{"formula": "ZnSnSi₂O₆", "sg": "C2/c", "xc": "DFT-r2SCAN", "C11 [GPa]": 163, "C12 [GPa]": 68.2, "C13 [GPa]": 70.4, "C22 [GPa]": 72.6, "C23 [GPa]": 41.4, "C33 [GPa]": 239}
{"formula": "Sr2Fe2O5", "sg": "Fmmm", "xc": "r2SCAN+U", "C11 [GPa]": 196, "C12 [GPa]": 70.4, "C13 [GPa]": 95.1, "C22 [GPa]": 165, "C23 [GPa]": 107, "C33 [GPa]": 203}
{"formula": "In₂Sn₂S₅", "sg": "C2/m", "xc": "r2SCAN+rVV10", "C44 [GPa]": 20.4, "C55 [GPa]": 21.7, "C66 [GPa]": 20.9, "C15 [GPa]": -5.3, "C25 [GPa]": -1.8, "C35 [GPa]": -4.3}
{"formula": "Y2Ru2Zn", "sg": "Immm", "xc": "DFT-r2SCAN", "C44 [GPa]": 27.6, "C55 [GPa]": 41.2, "C66 [GPa]": 44.6}
{"formula": "La₂Zn₂In", "sg": "P4/mbm", "xc": "DFT-r2SCAN", "C11 [GPa]": 79.9, "C12 [GPa]": 28.5, "C13 [GPa]": 41.2, "C33 [GPa]": 98.4, "C44 [GPa]": 34.9, "C66 [GPa]": 14.8}
{"formula": "Ca₂Au₃Ga", "sg": "Pmm2", "xc": "DFT-r2SCAN", "C11 [GPa]": 58.4, "C12 [GPa]": 46.7, "C13 [GPa]": 35.3, "C22 [GPa]": 125, "C23 [GPa]": 89.4, "C33 [GPa]": 132}
{"formula": "Pb₃TiO₅", "sg": "P2₁", "xc": "DFT-r2SCAN", "C46 [GPa]": 0.9}
{"formula": "DyIr2B2", "sg": "Fddd", "xc": "DFT-r2SCAN", "C11 [GPa]": 229, "C12 [GPa]": 169, "C13 [GPa]": 218, "C22 [GPa]": 353, "C23 [GPa]": 145, "C33 [GPa]": 267}
{"formula": "rock-salt silver monochloride", "sg": "Fm-3m", "xc": "DFT-r2SCAN", "C11 [GPa]": 70.1, "C12 [GPa]": 40.7, "C44 [GPa]": 5.6, "expt.": "C11 60 GPa (single crystal, 298 K), C12 35.8 GPa (295 K), C44 6.2 GPa (295 K)"}
{"formula": "NiSeO2", "sg": "Pm", "xc": "r2SCAN+U", "C11 [GPa]": 140, "C12 [GPa]": 64.3, "C13 [GPa]": 26.4, "C22 [GPa]": 130, "C23 [GPa]": 15.0, "C33 [GPa]": 74.0}
{"formula": "Ti₃WN₄", "sg": "Pm-3m", "xc": "DFT-r2SCAN", "C11 [GPa]": 642, "C12 [GPa]": 162, "C44 [GPa]": 137}
{"formula": "Y3ONS2", "sg": "C2/m", "xc": "DFT-r2SCAN", "C11 [GPa]": 161, "C12 [GPa]": 53.5, "C13 [GPa]": 45.6, "C22 [GPa]": 185, "C23 [GPa]": 62.9, "C33 [GPa]": 160}